| crystal | symmetry | system | method | shortest B–C bond length at the defect [Å] |
|---|---|---|---|---|
| 4H-SiC | P6_3mc, hexagonal | boron–magnesium defect pair (B_Si–Mg_Si), polytype 4H, defect charge -2, local symmetry C1 | HSE06 at r2SCAN's lattice | 1.665 |